[ωB97X-D3(BJ)] gaseous NbCl5(NCMe)⁺, doublet, cation of: (acetonitrile)pentachloroniobium: smallest niobium–chlorine internuclear separation (central atom to ligand) = 2.210 Å, longest Nb(center)–Cl(ligand) distance = 2.439 Å, Nb–N interatomic distance = 2.277 Å, smallest angle subtended at niobium by two bonded chlorine atoms = 63 deg, widest Cl–Nb–Cl angle = 153 deg, smallest ∠(Cl–Nb–N) = 80 deg